First-principles data

At the LAK on r2SCAN geometries level, a Ga atom (neighbours O at 1.80, 1.82, 1.85 and 1.92 Å; nearest metal Ga at 2.93 Å; 2.25 Å from the defect) at an O vacancy with one H 2.1 Å away (charge 0; as H on metal; the missing O was bonded to 3 Ga; the metals nearest to the vacant site are Ga at 1.1 Å, Ga at 1.8 Å, Ga at 3.0 Å, Ga at 3.5 Å and Ga at 3.7 Å) in amorphous form of Ga₂O₃ (remark: a learned potential made the glass; this form is never the stable one in HSE06) shows a l = 0 component of the spin population in the atom's PAW augmentation sphere of -0.001 electrons, an α minus β p-electron population in the atom's PAW sphere of -0.001 electrons and a d contribution to the atomic spin moment inside the PAW sphere of 0.002 electrons.
According to LAK on r2SCAN geometries, an O atom (neighbours Zn at 1.93 Å (which has 5 O), In at 2.09 Å (5 O), In at 2.12 Å (4 O), Zn at 2.36 Å (4 O); 4.39 Å from the defect) at an O vacancy holding one H (charge 0; as H on metal; the missing O was bonded to 3 In; nearest metals In at 2.0 Å, In at 2.2 Å, In at 2.3 Å, Zn at 3.1 Å and In at 3.1 Å) in amorphous InGaZnO4 (remark: a learned potential made the glass; the structure isn't a minimum in HSE06; it may ionize in a larger cell; this form is never the stable one in HSE06) has a l = 0 component of the spin population in the atom's PAW augmentation sphere of 0.006 electrons and an α minus β p-electron population in the atom's PAW sphere of 0.053 electrons.